Calculated properties

We ran r2SCAN+rVV10 on warwickite MgGaO(BO3) and found that its formation energy from the elements is -2.63 eV/atom.

We ran r2SCAN on the S interstitial in ordered NiGe0.125Si0.875 (P-1) (remark: sensitive to the k-mesh, with the framework broken) and found that its Eb of one added S atom is -3.04 eV.

When 2H-silver aluminate is calculated with HSE06, the minimum direct CB1–CB2 splitting near the CBM (HSE06, up to 5 eV) is 1.53 eV.

We ran r2SCAN on La8RuIr24Al15 (Cmm2) and found that its volume per atom is 17.5 Å3/atom.